DFT results

We ran LAK on r2SCAN geometries on an O atom (bonded to 2 In and 1 Zn at 1.87 to 2.11 Å) in amorphous indium gallium zinc oxide with an atomic ratio of In:Ga:Zn = 2:1:2 (defect-free quenched configuration #1) (remark: such values missed their lab check; a learned potential made the glass) and found that its NQCC C_Q for ¹⁷O is 4.32 MHz.
When the initial uptake of (1-ethyl-1,4-cyclohexadiene)(ethylbenzene)ruthenium after the inhibitor butanal (100 Pa; a layer with a one-molecule gap in each cell wherever it stays) on clean Ru(0001) vs. amorphous SiO$_{2}$ with 4.1 OH/nm² (under 10 Pa of precursor) is calculated with transition-state theory on optB88-vdW//r2SCAN+rVV10 (no better than guessing on published processes) (remark: r2SCAN+rVV10 missed its lab check on sticking probabilities; first steps on ideal surfaces, not a film's selectivity; one patch of a glass that a learned potential made; the reference surface relaxed to a lower form; the slab has a lower form; this approach missed its lab check on selectivity; uptake on Ru(0001) is rough; uptake on SiO2 is rough), the log10 of the ratio of the uptake rate on Ru(0001) to that on SiO$_{2}$ at 150 °C is -9.6.
When CuCl on Cu(111) is calculated with optB88-vdW//rev-vdW-DF2 (remark: the same calculation in rev-vdW-DF2 missed its lab check on binding energies), the harmonic free energy of adsorption at 10 Pa and 200 °C is -1.29 eV, the harmonic free energy of adsorption at 10 Pa and 300 °C is -1.06 eV and the harmonic free energy of adsorption at 10 Pa and 400 °C is -0.83 eV.
When substitutional Co on the Hf site in baddeleyite-type hafnium oxide (charge 0, spin 5/2, about C1 symmetry, nucleus: O with 3 Hf at 2.13 to 2.25 Å and 1 Co at 2.14 Å, 2.14 Å from the atom with the most spin) is calculated with r2SCAN on HSE06 geometries (remark: a lower, rearranged state exists; in a test radical the isotropic part was over 25% off the all-electron value), the isotropic part of the ¹⁷O hyperfine tensor is -9.78 MHz and the ¹⁷O anisotropic HFCC A$_{aniso}$ (A∥ = A$_{iso}$ + 2A_aniso) is -2.71 MHz.